Simulation summary

monoclinic ZrO2, (Cl_O + F_i) complex, charge +1, spin 1/2, on the O site with 3 Zr at a mean 2.09 Å, about C1 symmetry, nucleus: Zr with 7 O at 2.04 to 2.36 Å and 1 Cl at 2.92 Å, 2.18 Å from the atom with the most spin by HSE06 (remark: this charge is never the stable one) => CQ(⁹¹Zr) 25.6 MHz, EFG asymmetry parameter η 0.62, local spin population from Voronoi analysis -0.013 electrons, PAW-sphere s spin population of the atom -0.002 electrons, integrated p spin density inside the atomic PAW sphere -0.001 electrons, atomic d spin population ρd (PAW sphere) -0.009 electrons
ordered Hf0.5Zr0.5O2 (Pc), (Si_Hf + W_Hf) complex, polar orthorhombic phase, Hf and Zr in alternate (001) planes, charge -1, spin 3/2, about C1 symmetry, nucleus: Zr with 7 O at 2.06 to 2.30 Å, 3.34 Å from the atom with the most spin by DD-PBE0 on HSE06 geometries (remark: not checked against measurements) => CQ(⁹¹Zr) 29.3 MHz